Relaxed structures from a DFT study of the reaction O-H* + Zn(acac)2 → O-Zn(acac)* + Hacac (first ligand exchange) on hydroxylated wurtzite ZnO(0001), with 5.6 bridging OH per nm²

They can include metastable forms and reference structures, such as a clean host or a free molecule. Learned potentials proposed many of the starting structures, and made any amorphous part.

A slab (C10H26O58Zn49), relaxed in r2SCAN+rVV10 with the first 54 atoms held:
143
Lattice="11.174 0 0 -5.587 9.677 0 0 0 30" pbc="T T F"
H 0.863 1.576 6
H 6.45 1.576 6
H 0.863 4.802 6
H 6.45 4.801 6
H 0.863 8.027 6
H 6.45 8.027 6
O 0.86 1.577 6.964
O 6.447 1.577 6.964
O 3.672 3.197 6.997
O 9.259 3.197 6.997
O 0.86 4.803 6.964
O 6.447 4.803 6.964
O -1.915 6.423 6.997
O 3.672 6.423 6.997
O 0.86 8.028 6.964
O 6.447 8.029 6.964
O -1.915 9.648 6.997
O 3.672 9.649 6.997
Zn 4.475 1.585 7.592
Zn 10.062 1.585 7.592
Zn 1.898 3.19 7.625
Zn 7.486 3.19 7.625
Zn -1.112 4.81 7.592
Zn 4.475 4.81 7.592
Zn -3.689 6.416 7.625
Zn 1.899 6.416 7.625
Zn -1.112 8.036 7.592
Zn 4.475 8.036 7.592
Zn -3.689 9.642 7.625
Zn 1.898 9.642 7.625
O 4.606 1.587 9.586
O 10.193 1.587 9.586
O 1.751 3.179 9.559
O 7.339 3.179 9.559
O -0.981 4.812 9.586
O 4.606 4.812 9.586
O 1.752 6.405 9.559
O 7.339 6.405 9.559
O -0.981 8.038 9.586
O 4.606 8.038 9.586
O -3.836 9.63 9.559
O 1.751 9.63 9.559
Zn 3.638 3.2 10.166
Zn 9.225 3.2 10.166
Zn -1.949 6.425 10.166
Zn 3.638 6.425 10.166
Zn -1.949 9.651 10.166
Zn 3.638 9.651 10.166
Zn 0.864 1.565 10.272
Zn 6.451 1.565 10.272
Zn 0.864 4.791 10.272
Zn 6.451 4.79 10.272
Zn 0.864 8.016 10.272
Zn 6.451 8.016 10.272
O 3.587 3.169 12.119
O 9.203 3.199 12.125
O 3.589 6.41 12.143
O -2 6.467 12.125
O -1.983 9.602 12.139
O 9.177 0.009 12.158
O 0.877 1.555 12.217
O 6.482 1.594 12.237
O 0.903 4.779 12.222
O 6.453 4.792 12.211
O 6.417 8.031 12.197
O 0.895 8.027 12.27
Zn -1.027 4.838 12.633
Zn 4.553 1.559 12.671
Zn 4.546 4.778 12.694
Zn 4.532 8.046 12.721
Zn 10.168 1.609 12.772
Zn -1.014 8.026 12.803
Zn 1.788 3.146 12.937
Zn 7.404 3.221 12.921
Zn 1.784 6.382 12.943
Zn 7.335 6.432 12.88
Zn -3.818 9.609 12.912
Zn 1.784 9.664 12.947
O -1.012 4.951 14.538
O 4.557 1.508 14.593
O 4.503 4.711 14.626
O 4.431 8.055 14.649
O -0.978 1.698 14.717
O 7.277 6.45 14.823
O -0.946 8.008 14.784
O 1.797 3.095 14.921
O 7.462 3.289 14.918
O -3.824 9.53 14.867
O 7.349 0.053 15.026
O 1.791 6.319 14.993
Zn 9.299 0.07 15.336
Zn -2.013 6.425 15.275
Zn 3.753 6.365 15.274
Zn -1.942 9.623 15.323
Zn 6.313 1.735 15.425
Zn 3.696 3.088 15.387
Zn -1.795 3.339 15.38
Zn 0.72 4.665 15.438
Zn 6.283 4.832 15.507
Zn 0.877 8.007 15.466
Zn 0.811 1.43 15.654
Zn 6.229 8.026 15.652
O 5.326 3.067 16.676
O 5.367 6.343 16.663
O 5.181 9.635 16.688
O -0.487 3.826 16.861
O 4.261 0.14 17.194
H -0.929 4.572 17.302
O -2.006 6.292 17.268
O 1.979 1.671 17.416
H 3.14 8.026 17.367
H 3.518 0.681 17.509
H -2.932 6.218 17.531
O 0.543 7.748 17.536
H 10.779 0.085 17.642
H 5.204 2.758 17.579
H 5.272 6.322 17.618
H 2.854 6.305 17.666
Zn -1.538 8.063 17.933
C 2.796 7.304 18.114
O -3.691 8.431 18.06
C 1.373 7.563 18.497
C 1.586 1.72 18.627
H 0.79 3.668 18.672
H 3.473 7.341 18.966
H 2.492 3.573 19.121
C -4.191 8.912 19.118
C 1.52 3.088 19.245
C 1.229 0.606 19.412
H 6.045 7.086 19.716
C 1.06 7.551 19.857
O -1.289 7.954 19.885
C 6.576 7.919 20.183
H 1.252 3.075 20.3
H 0.856 0.831 20.404
H 1.892 7.374 20.525
C -0.195 7.733 20.471
H -3.684 7.51 20.623
H 5.962 8.353 20.971
C -0.273 7.635 21.972
H -0.732 6.677 22.233
H -0.927 8.421 22.351
H 0.702 7.695 22.451

A slab (C10H26O58Zn49), relaxed in r2SCAN+rVV10 with the first 54 atoms held:
143
Lattice="11.174 0 0 -5.587 9.677 0 0 0 30" pbc="T T F"
H 0.863 1.576 6
H 6.45 1.576 6
H 0.863 4.802 6
H 6.45 4.801 6
H 0.863 8.027 6
H 6.45 8.027 6
O 0.86 1.577 6.964
O 6.447 1.577 6.964
O 3.672 3.197 6.997
O 9.259 3.197 6.997
O 0.86 4.803 6.964
O 6.447 4.803 6.964
O -1.915 6.423 6.997
O 3.672 6.423 6.997
O 0.86 8.028 6.964
O 6.447 8.029 6.964
O -1.915 9.648 6.997
O 3.672 9.649 6.997
Zn 4.475 1.585 7.592
Zn 10.062 1.585 7.592
Zn 1.898 3.19 7.625
Zn 7.486 3.19 7.625
Zn -1.112 4.81 7.592
Zn 4.475 4.81 7.592
Zn -3.689 6.416 7.625
Zn 1.899 6.416 7.625
Zn -1.112 8.036 7.592
Zn 4.475 8.036 7.592
Zn -3.689 9.642 7.625
Zn 1.898 9.642 7.625
O 4.606 1.587 9.586
O 10.193 1.587 9.586
O 1.751 3.179 9.559
O 7.339 3.179 9.559
O -0.981 4.812 9.586
O 4.606 4.812 9.586
O 1.752 6.405 9.559
O 7.339 6.405 9.559
O -0.981 8.038 9.586
O 4.606 8.038 9.586
O -3.836 9.63 9.559
O 1.751 9.63 9.559
Zn 3.638 3.2 10.166
Zn 9.225 3.2 10.166
Zn -1.949 6.425 10.166
Zn 3.638 6.425 10.166
Zn -1.949 9.651 10.166
Zn 3.638 9.651 10.166
Zn 0.864 1.565 10.272
Zn 6.451 1.565 10.272
Zn 0.864 4.791 10.272
Zn 6.451 4.79 10.272
Zn 0.864 8.016 10.272
Zn 6.451 8.016 10.272
O 9.181 0.012 12.147
O 3.579 3.204 12.121
O -1.989 6.393 12.133
O 3.599 6.433 12.122
O -2.013 9.654 12.105
O 0.869 1.546 12.239
O 6.462 1.55 12.213
O 9.188 3.216 12.152
O 6.461 4.815 12.217
O 0.901 8.035 12.225
O 6.479 7.998 12.223
O 0.878 4.78 12.259
Zn -1.038 8.037 12.627
Zn 4.551 1.581 12.672
Zn 4.557 4.809 12.686
Zn 4.565 8.059 12.668
Zn 10.145 1.613 12.773
Zn -1.032 4.815 12.787
Zn 1.789 3.14 12.938
Zn 7.34 3.181 12.892
Zn 1.796 6.416 12.896
Zn -3.8 9.604 12.937
Zn 7.386 6.4 12.976
Zn 1.788 9.649 12.97
O -1.059 8.085 14.525
O 4.488 1.61 14.578
O 4.497 4.828 14.611
O 4.525 8.09 14.587
O 10.152 1.708 14.729
O 7.271 3.165 14.847
O -0.989 4.848 14.767
O 1.817 6.421 14.924
O -3.781 9.542 14.931
O 1.786 3.092 14.969
O 7.42 6.378 14.969
O 1.784 9.636 14.998
Zn 3.725 3.206 15.342
Zn 9.146 3.276 15.313
Zn 3.742 6.47 15.286
Zn -1.878 9.66 15.333
Zn 9.297 0.025 15.36
Zn 0.848 4.765 15.355
Zn -1.85 6.521 15.43
Zn 0.678 8.01 15.428
Zn 0.758 1.414 15.574
Zn 6.204 1.569 15.58
Zn 6.265 4.794 15.559
Zn 6.257 7.983 15.575
O 5.331 3.233 16.683
O 5.285 6.45 16.676
O 5.229 9.617 16.681
O 5.03 0.261 16.807
O -0.539 7.114 16.854
O 9.143 3.51 17.287
H -0.191 6.353 17.337
H -0.419 9.106 17.284
O 0.746 4.692 17.483
H 10.67 0.199 17.603
H 5.149 3.192 17.625
H 5.17 6.543 17.625
H 2.297 6.852 17.601
H 8.373 3.077 17.669
O 1.216 2.052 17.752
C 1.847 4.837 18.148
H 3.864 1.024 18.169
Zn -0.483 3.091 18.302
C 2.269 2.413 18.381
C 2.232 6.239 18.506
C 2.625 3.766 18.566
C 3.138 1.346 18.942
H 3.176 6.285 19.048
O 10.095 1.315 19.122
H 1.437 6.675 19.117
H 2.534 0.478 19.205
H 3.51 3.981 19.151
H 3.703 1.694 19.808
H 5.424 8.581 19.768
O -0.151 3.843 20.093
C 10.544 0.92 20.242
H 3.788 8.822 20.361
C 4.827 9.121 20.509
C 0.139 3.133 21.104
C -0.038 1.744 21.211
H 5.154 8.837 21.507
H 1.674 4.336 21.942
H 0.285 1.274 22.13
C 0.732 3.885 22.264
H 0.064 4.704 22.535
H 0.911 3.255 23.132

A slab (C10H26O58Zn49), relaxed in r2SCAN+rVV10 with the first 54 atoms held:
143
Lattice="11.174 0 0 -5.587 9.677 0 0 0 30" pbc="T T F"
H 0.863 1.576 6
H 6.45 1.576 6
H 0.863 4.802 6
H 6.45 4.802 6
H 0.863 8.027 6
H 6.45 8.027 6
O 0.86 1.577 6.964
O 6.447 1.577 6.964
O 3.672 3.197 6.997
O 9.259 3.197 6.997
O 0.86 4.803 6.964
O 6.447 4.803 6.964
O -1.915 6.423 6.997
O 3.672 6.423 6.997
O 0.86 8.028 6.964
O 6.447 8.029 6.964
O -1.915 9.648 6.997
O 3.672 9.648 6.997
Zn 4.475 1.585 7.592
Zn 10.062 1.585 7.592
Zn 1.898 3.19 7.626
Zn 7.486 3.19 7.626
Zn -1.112 4.81 7.592
Zn 4.475 4.81 7.592
Zn -3.688 6.416 7.626
Zn 1.898 6.416 7.626
Zn -1.112 8.036 7.592
Zn 4.475 8.036 7.592
Zn -3.688 9.642 7.626
Zn 1.898 9.642 7.626
O 4.606 1.587 9.586
O 10.193 1.587 9.586
O 1.752 3.179 9.559
O 7.339 3.179 9.559
O -0.981 4.812 9.586
O 4.606 4.812 9.586
O 1.752 6.405 9.559
O 7.339 6.405 9.559
O -0.981 8.038 9.586
O 4.606 8.038 9.586
O -3.836 9.63 9.559
O 1.752 9.63 9.559
Zn 3.638 3.2 10.166
Zn 9.225 3.2 10.166
Zn -1.949 6.425 10.166
Zn 3.638 6.425 10.166
Zn -1.949 9.651 10.166
Zn 3.638 9.651 10.166
Zn 0.864 1.565 10.272
Zn 6.451 1.565 10.272
Zn 0.864 4.791 10.272
Zn 6.451 4.79 10.272
Zn 0.864 8.016 10.272
Zn 6.451 8.016 10.272
O 3.6 3.209 12.14
O 9.149 3.185 12.125
O -1.997 6.426 12.12
O 3.607 9.634 12.128
O -2.007 9.673 12.126
O 0.888 1.582 12.227
O 6.463 1.563 12.239
O 0.869 4.768 12.213
O 6.487 4.79 12.225
O 3.591 6.425 12.164
O 0.86 8.036 12.212
O 6.491 8.022 12.233
Zn 4.55 1.588 12.73
Zn 10.147 1.591 12.677
Zn -1.05 4.799 12.667
Zn 4.593 4.795 12.704
Zn -1.057 8.052 12.686
Zn 4.595 8.05 12.701
Zn 1.715 6.403 12.866
Zn 1.798 9.624 12.923
Zn 1.795 3.182 12.969
Zn 7.356 3.177 12.977
Zn 7.38 6.399 12.969
Zn -3.802 9.649 12.959
O 10.114 1.598 14.598
O -1.067 4.801 14.585
O -1.082 8.079 14.605
O 4.531 1.621 14.668
O 4.621 4.878 14.657
O 4.596 8.023 14.669
O 1.722 6.398 14.873
Zn 3.608 6.439 14.946
O 7.426 6.379 14.941
O 1.85 9.566 14.91
O 1.789 0.001 14.953
O 7.353 3.12 14.988
O 1.829 3.209 14.962
Zn 9.285 3.21 15.305
Zn -1.845 6.427 15.314
Zn 3.738 9.656 15.347
Zn 3.734 3.263 15.382
Zn -1.885 9.662 15.384
Zn 6.32 1.482 15.471
Zn 0.671 1.603 15.557
Zn 0.654 4.791 15.57
Zn 0.657 8.02 15.562
Zn 6.367 8.06 15.592
Zn 6.347 4.791 15.723
O 5.399 0.01 16.674
O 10.803 0.064 16.728
O -0.281 3.231 16.685
O -0.273 6.457 16.664
O 5.114 3.421 16.829
O 5.977 6.672 17.059
H 8.56 1.979 17.511
H 3.447 1.291 17.61
H -0.435 3.355 17.628
O 7.864 4.748 17.645
H -0.545 6.542 17.587
H 5.238 6.896 17.636
H -0.294 9.633 17.628
H 10.715 0.106 17.685
H 4.883 3.736 17.708
H 1.754 1.81 17.778
O -3.069 8.631 17.813
H 6.88 2.415 17.887
Zn -3.558 6.702 18.219
C 2.58 1.284 18.273
C 7.906 2.446 18.259
C 8.325 3.876 18.458
C -3.434 9.554 18.608
H 2.816 1.853 19.174
H 8.004 1.869 19.178
O -1.745 6.502 19.151
C -1.953 4.167 19.497
C -1.424 5.439 19.766
C -4.218 9.403 19.768
O 6.604 7.045 19.893
H -1.637 3.345 20.125
H 1.158 0.64 20.308
C -4.729 8.223 20.334
H 0.531 5.992 20.388
C -0.38 5.589 20.838
H -0.148 4.652 21.339
H 4.647 7.882 21.422
H -0.723 6.323 21.569
C 5.627 8.33 21.595
H 5.502 9.355 21.936
H 6.108 7.742 22.38

A slab (H12O54Zn48), relaxed in r2SCAN+rVV10 with the first 54 atoms held:
114
Lattice="11.174 0 0 -5.587 9.677 0 0 0 30" pbc="T T F"
H 0.863 1.576 6
H 6.45 1.576 6
H 0.863 4.802 6
H 6.45 4.802 6
H 0.863 8.027 6
H 6.45 8.027 6
O 0.86 1.577 6.964
O 6.447 1.577 6.964
O 3.672 3.197 6.997
O 9.259 3.197 6.997
O 0.86 4.803 6.964
O 6.447 4.803 6.964
O -1.915 6.423 6.997
O 3.672 6.423 6.997
O 0.86 8.028 6.964
O 6.447 8.029 6.964
O -1.915 9.648 6.997
O 3.672 9.648 6.997
Zn 4.475 1.585 7.592
Zn 10.062 1.585 7.592
Zn 1.898 3.19 7.626
Zn 7.486 3.19 7.626
Zn -1.112 4.81 7.592
Zn 4.475 4.81 7.592
Zn -3.688 6.416 7.626
Zn 1.898 6.416 7.626
Zn -1.112 8.036 7.592
Zn 4.475 8.036 7.592
Zn -3.688 9.642 7.626
Zn 1.898 9.642 7.626
O 4.606 1.587 9.586
O 10.193 1.587 9.586
O 1.752 3.179 9.559
O 7.339 3.179 9.559
O -0.981 4.812 9.586
O 4.606 4.812 9.586
O 1.752 6.405 9.559
O 7.339 6.405 9.559
O -0.981 8.038 9.586
O 4.606 8.038 9.586
O -3.836 9.63 9.559
O 1.752 9.63 9.559
Zn 3.638 3.2 10.166
Zn 9.225 3.2 10.166
Zn -1.949 6.425 10.166
Zn 3.638 6.425 10.166
Zn -1.949 9.651 10.166
Zn 3.638 9.651 10.166
Zn 0.864 1.565 10.272
Zn 6.451 1.565 10.272
Zn 0.864 4.791 10.272
Zn 6.451 4.79 10.272
Zn 0.864 8.016 10.272
Zn 6.451 8.016 10.272
O 3.593 3.182 12.131
O 9.177 3.208 12.12
O -2.025 6.432 12.103
O 3.561 6.423 12.145
O -1.974 9.625 12.13
O 3.612 9.67 12.129
O 0.892 1.551 12.233
O 6.479 1.6 12.224
O 0.899 4.793 12.24
O 6.451 4.787 12.223
O 0.893 8.027 12.249
O 6.447 8.02 12.219
Zn 4.568 1.571 12.689
Zn 10.15 1.616 12.706
Zn -1.041 4.833 12.67
Zn 4.547 4.81 12.695
Zn -1.033 7.998 12.717
Zn 4.543 8.034 12.699
Zn 1.79 3.164 12.929
Zn 7.355 6.404 12.932
Zn -3.783 9.601 12.92
Zn 1.8 9.669 12.904
Zn 7.389 3.207 12.973
Zn 1.764 6.406 12.985
O 4.553 1.539 14.62
O 10.16 1.696 14.642
O 4.463 4.808 14.625
O -1.046 4.928 14.564
O -1.029 7.941 14.645
O 4.473 8.062 14.631
O 7.434 0.049 14.904
O 7.284 6.405 14.89
O -3.734 9.549 14.918
O 1.802 3.098 14.957
O 7.421 3.228 14.966
O 1.719 6.413 15.076
Zn 9.341 0.06 15.302
Zn 3.724 3.153 15.317
Zn -1.821 9.579 15.319
Zn 0.761 1.467 15.449
Zn -1.831 3.323 15.403
Zn 3.681 6.433 15.355
Zn 0.748 8.141 15.422
Zn 0.681 4.7 15.473
Zn -1.997 6.405 15.45
Zn 6.303 1.623 15.559
Zn 6.238 4.809 15.561
Zn 6.242 7.995 15.551
O 10.942 0.057 16.656
O 5.298 3.177 16.68
O 5.251 6.439 16.705
O -0.21 9.556 16.666
O -0.414 3.642 16.818
H -0.795 4.376 17.344
O -1.485 6.17 17.273
H 10.842 0.212 17.599
H 5.188 3.159 17.634
H -0.333 9.37 17.6
H 5.139 6.46 17.658
H -2.099 6.517 17.923

A slab (C5H18O56Zn49), relaxed in r2SCAN+rVV10 with the first 54 atoms held:
128
Lattice="11.174 0 0 -5.587 9.677 0 0 0 30" pbc="T T F"
H 0.863 1.576 6
H 6.45 1.576 6
H 0.863 4.802 6
H 6.45 4.801 6
H 0.863 8.027 6
H 6.45 8.027 6
O 0.86 1.577 6.964
O 6.447 1.577 6.964
O 3.672 3.197 6.997
O 9.259 3.197 6.997
O 0.86 4.803 6.964
O 6.447 4.803 6.964
O -1.915 6.423 6.997
O 3.672 6.423 6.997
O 0.86 8.028 6.964
O 6.447 8.029 6.964
O -1.915 9.648 6.997
O 3.672 9.649 6.997
Zn 4.475 1.585 7.592
Zn 10.062 1.585 7.592
Zn 1.898 3.19 7.625
Zn 7.486 3.19 7.625
Zn -1.112 4.81 7.592
Zn 4.475 4.81 7.592
Zn -3.689 6.416 7.625
Zn 1.899 6.416 7.625
Zn -1.112 8.036 7.592
Zn 4.475 8.036 7.592
Zn -3.689 9.642 7.625
Zn 1.898 9.642 7.625
O 4.606 1.587 9.586
O 10.193 1.587 9.586
O 1.751 3.179 9.559
O 7.339 3.179 9.559
O -0.981 4.812 9.586
O 4.606 4.812 9.586
O 1.752 6.405 9.559
O 7.339 6.405 9.559
O -0.981 8.038 9.586
O 4.606 8.038 9.586
O -3.836 9.63 9.559
O 1.751 9.63 9.559
Zn 3.638 3.2 10.166
Zn 9.225 3.2 10.166
Zn -1.949 6.425 10.166
Zn 3.638 6.425 10.166
Zn -1.949 9.651 10.166
Zn 3.638 9.651 10.166
Zn 0.864 1.565 10.272
Zn 6.451 1.565 10.272
Zn 0.864 4.791 10.272
Zn 6.451 4.79 10.272
Zn 0.864 8.016 10.272
Zn 6.451 8.016 10.272
O 3.579 3.195 12.141
O 9.153 3.187 12.115
O -1.977 6.402 12.122
O 3.622 6.446 12.125
O -2.005 9.628 12.133
O 3.592 9.672 12.143
O 6.441 1.535 12.219
O 0.903 4.811 12.235
O 6.457 4.811 12.213
O 0.884 8.05 12.221
O 6.489 8.007 12.233
O 0.873 1.569 12.251
Zn 4.54 1.57 12.7
Zn 10.13 1.609 12.742
Zn -1.028 4.782 12.68
Zn 4.554 4.813 12.696
Zn -1.024 8.017 12.703
Zn 4.575 8.067 12.694
Zn 7.326 3.17 12.881
Zn 7.403 6.387 12.947
Zn 1.81 6.454 12.893
Zn -3.803 9.623 12.944
Zn 1.774 3.185 12.957
Zn 1.79 9.639 12.989
O 4.454 1.559 14.634
O -1.007 4.689 14.597
O 4.515 4.836 14.627
O -1.049 7.973 14.627
O 4.599 8.136 14.629
O 10.104 1.709 14.684
O 7.218 3.137 14.833
O 7.462 6.337 14.937
O 1.889 6.521 14.882
O 1.753 3.203 14.999
O -3.797 9.592 14.973
O 1.816 9.644 14.99
Zn 3.707 3.216 15.317
Zn 9.096 3.24 15.32
Zn 3.782 6.501 15.299
Zn -1.873 9.578 15.324
Zn 9.318 0.041 15.378
Zn 0.79 4.943 15.374
Zn -1.788 6.32 15.39
Zn 0.704 1.54 15.522
Zn 6.221 1.538 15.543
Zn 6.36 7.939 15.488
Zn 6.283 4.772 15.571
Zn 0.671 7.981 15.629
O 5.268 3.198 16.715
O -0.2 6.21 16.681
O 5.361 6.491 16.666
O -0.311 9.577 16.701
O 10.821 0.214 16.779
O -2.276 3.979 17.173
H 3.016 2.039 17.614
H 5.256 6.606 17.614
H 10.59 0.549 17.651
O 0.603 3.185 17.711
H 5.128 3.254 17.664
H -0.436 9.508 17.652
H 8.354 3.473 17.782
Zn -0.657 4.825 17.866
H 1.777 0.837 17.964
C 2.311 1.697 18.381
C 1.328 2.797 18.684
H 2.876 1.382 19.257
O -0.488 4.909 19.799
C 1.266 3.301 19.992
C 0.381 4.278 20.476
H 1.947 2.867 20.711
C 0.432 4.64 21.935
H 0.662 5.703 22.029
H -0.557 4.49 22.372
H 1.166 4.059 22.49

A slab (C5H18O56Zn49), relaxed in r2SCAN+rVV10 with the first 54 atoms held:
128
Lattice="11.174 0 0 -5.587 9.677 0 0 0 30" pbc="T T F"
H 0.863 1.576 6
H 6.45 1.576 6
H 0.863 4.802 6
H 6.45 4.801 6
H 0.863 8.027 6
H 6.45 8.027 6
O 0.86 1.577 6.964
O 6.447 1.577 6.964
O 3.672 3.197 6.997
O 9.259 3.197 6.997
O 0.86 4.803 6.964
O 6.447 4.803 6.964
O -1.915 6.423 6.997
O 3.672 6.423 6.997
O 0.86 8.028 6.964
O 6.447 8.029 6.964
O -1.915 9.648 6.997
O 3.672 9.649 6.997
Zn 4.475 1.585 7.592
Zn 10.062 1.585 7.592
Zn 1.898 3.19 7.625
Zn 7.486 3.19 7.625
Zn -1.112 4.81 7.592
Zn 4.475 4.81 7.592
Zn -3.689 6.416 7.625
Zn 1.899 6.416 7.625
Zn -1.112 8.036 7.592
Zn 4.475 8.036 7.592
Zn -3.689 9.642 7.625
Zn 1.898 9.642 7.625
O 4.606 1.587 9.586
O 10.193 1.587 9.586
O 1.751 3.179 9.559
O 7.339 3.179 9.559
O -0.981 4.812 9.586
O 4.606 4.812 9.586
O 1.752 6.405 9.559
O 7.339 6.405 9.559
O -0.981 8.038 9.586
O 4.606 8.038 9.586
O -3.836 9.63 9.559
O 1.751 9.63 9.559
Zn 3.638 3.2 10.166
Zn 9.225 3.2 10.166
Zn -1.949 6.425 10.166
Zn 3.638 6.425 10.166
Zn -1.949 9.651 10.166
Zn 3.638 9.651 10.166
Zn 0.864 1.565 10.272
Zn 6.451 1.565 10.272
Zn 0.864 4.791 10.272
Zn 6.451 4.79 10.272
Zn 0.864 8.016 10.272
Zn 6.451 8.016 10.272
O 3.58 3.195 12.14
O 9.154 3.186 12.115
O -1.978 6.402 12.122
O 3.622 6.445 12.124
O -2.004 9.628 12.134
O 3.593 9.672 12.143
O 6.441 1.536 12.219
O 0.903 4.812 12.235
O 6.458 4.812 12.213
O 0.884 8.05 12.221
O 6.49 8.006 12.233
O 0.874 1.568 12.251
Zn 4.54 1.57 12.701
Zn 10.132 1.608 12.743
Zn -1.028 4.782 12.679
Zn 4.555 4.813 12.696
Zn -1.024 8.017 12.703
Zn 4.575 8.066 12.693
Zn 7.326 3.17 12.88
Zn 1.81 6.454 12.893
Zn -3.803 9.622 12.945
Zn 1.774 3.185 12.956
Zn 7.403 6.387 12.95
Zn 1.792 9.639 12.988
O 4.456 1.557 14.635
O -1.009 4.688 14.596
O 4.516 4.836 14.626
O -1.047 7.971 14.628
O 4.599 8.134 14.627
O 10.108 1.706 14.686
O 7.219 3.136 14.832
O 7.462 6.337 14.94
O 1.889 6.521 14.883
O 1.754 3.203 14.996
O -3.796 9.592 14.973
O 1.818 9.644 14.989
Zn 3.707 3.215 15.316
Zn 9.098 3.236 15.319
Zn 3.782 6.5 15.299
Zn -1.872 9.576 15.322
Zn 9.32 0.039 15.379
Zn 0.789 4.942 15.371
Zn -1.788 6.318 15.391
Zn 0.707 1.541 15.526
Zn 6.223 1.536 15.542
Zn 6.358 7.94 15.493
Zn 6.283 4.77 15.571
Zn 0.673 7.98 15.629
O 5.268 3.198 16.713
O -0.201 6.204 16.683
O 5.358 6.489 16.667
O -0.304 9.573 16.701
O 10.823 0.203 16.777
O -2.271 3.961 17.178
H 3.039 2.038 17.601
H 5.25 6.603 17.615
H 10.598 0.525 17.655
O 0.612 3.166 17.702
H 5.131 3.26 17.663
H -0.426 9.502 17.652
H 8.377 3.439 17.789
H 1.801 0.833 17.947
Zn -0.651 4.81 17.861
C 2.334 1.693 18.366
C 1.348 2.789 18.671
H 2.899 1.377 19.242
O -0.473 4.892 19.794
C 1.299 3.303 19.976
C 0.409 4.273 20.465
H 1.991 2.879 20.691
C 0.458 4.623 21.927
H 0.514 5.708 22.034
H 1.294 4.158 22.445
H -0.476 4.304 22.397

A slab (C5H18O56Zn49), relaxed in r2SCAN+rVV10 with the first 54 atoms held:
128
Lattice="11.174 0 0 -5.587 9.677 0 0 0 30" pbc="T T F"
H 0.863 1.576 6
H 6.45 1.576 6
H 0.863 4.802 6
H 6.45 4.801 6
H 0.863 8.027 6
H 6.45 8.027 6
O 0.86 1.577 6.964
O 6.447 1.577 6.964
O 3.672 3.197 6.997
O 9.259 3.197 6.997
O 0.86 4.803 6.964
O 6.447 4.803 6.964
O -1.915 6.423 6.997
O 3.672 6.423 6.997
O 0.86 8.028 6.964
O 6.447 8.029 6.964
O -1.915 9.648 6.997
O 3.672 9.649 6.997
Zn 4.475 1.585 7.592
Zn 10.062 1.585 7.592
Zn 1.898 3.19 7.625
Zn 7.486 3.19 7.625
Zn -1.112 4.81 7.592
Zn 4.475 4.81 7.592
Zn -3.689 6.416 7.625
Zn 1.899 6.416 7.625
Zn -1.112 8.036 7.592
Zn 4.475 8.036 7.592
Zn -3.689 9.642 7.625
Zn 1.898 9.642 7.625
O 4.606 1.587 9.586
O 10.193 1.587 9.586
O 1.751 3.179 9.559
O 7.339 3.179 9.559
O -0.981 4.812 9.586
O 4.606 4.812 9.586
O 1.752 6.405 9.559
O 7.339 6.405 9.559
O -0.981 8.038 9.586
O 4.606 8.038 9.586
O -3.836 9.63 9.559
O 1.751 9.63 9.559
Zn 3.638 3.2 10.166
Zn 9.225 3.2 10.166
Zn -1.949 6.425 10.166
Zn 3.638 6.425 10.166
Zn -1.949 9.651 10.166
Zn 3.638 9.651 10.166
Zn 0.864 1.565 10.272
Zn 6.451 1.565 10.272
Zn 0.864 4.791 10.272
Zn 6.451 4.79 10.272
Zn 0.864 8.016 10.272
Zn 6.451 8.016 10.272
O 3.58 3.194 12.14
O 9.154 3.183 12.116
O -1.98 6.401 12.122
O 3.62 6.443 12.123
O -2.004 9.627 12.134
O 3.594 9.673 12.144
O 6.441 1.537 12.218
O 0.901 4.812 12.235
O 6.459 4.815 12.213
O 6.49 8.008 12.232
O 0.883 8.05 12.22
O 0.873 1.569 12.251
Zn 4.54 1.569 12.7
Zn 10.132 1.608 12.749
Zn -1.031 4.782 12.679
Zn 4.556 4.812 12.694
Zn -1.026 8.015 12.702
Zn 4.576 8.064 12.689
Zn 7.325 3.172 12.88
Zn 1.809 6.454 12.891
Zn -3.803 9.623 12.945
Zn 1.775 3.185 12.955
Zn 7.401 6.391 12.957
Zn 1.791 9.64 12.985
O 4.457 1.554 14.634
O -1.013 4.684 14.596
O 4.516 4.832 14.623
O -1.047 7.965 14.627
O 4.596 8.124 14.622
O 10.11 1.701 14.696
O 7.217 3.14 14.832
O 7.459 6.346 14.947
O 1.886 6.522 14.881
O 1.755 3.206 14.995
O -3.793 9.596 14.971
O 1.817 9.646 14.986
Zn 3.709 3.212 15.315
Zn 9.095 3.233 15.32
Zn 3.779 6.493 15.296
Zn -1.87 9.572 15.32
Zn 9.318 0.029 15.371
Zn 0.787 4.941 15.368
Zn -1.791 6.315 15.394
Zn 0.71 1.541 15.53
Zn 6.223 1.539 15.542
Zn 6.347 7.953 15.51
Zn 6.282 4.776 15.573
Zn 0.674 7.982 15.623
O 5.266 3.193 16.713
O -0.202 6.191 16.685
O 5.351 6.48 16.669
O -0.304 9.566 16.7
O 10.837 0.157 16.761
O -2.275 3.951 17.182
H 3.026 1.986 17.559
H 5.241 6.577 17.619
H -0.426 9.486 17.649
H 10.626 0.428 17.66
O 0.604 3.124 17.688
H 5.123 3.246 17.662
H 8.38 3.422 17.792
H 1.795 0.786 17.942
Zn -0.645 4.787 17.854
C 2.334 1.652 18.341
C 1.355 2.754 18.649
H 2.916 1.347 19.21
O -0.442 4.871 19.784
C 1.328 3.278 19.951
C 0.45 4.256 20.445
H 2.031 2.858 20.656
C 0.537 4.635 21.899
H 0.726 5.708 21.973
H 1.312 4.091 22.433
H -0.429 4.451 22.372
